Simulation summary

At the r²SCAN+rVV10 with HSE06 band edges level, Ta on Cd's site in Mg3CdTe4 [P-43m] (an ordered alloy, in the growth that favours it most, with chemical potentials relative to the elements of -0.09 eV for Ta and -0.4 eV for Cd) (remark: an unsure finite-size correction; not checked against measurements) shows a formation energy with Fermi level at valence band top (charge +3) of 0.19 eV.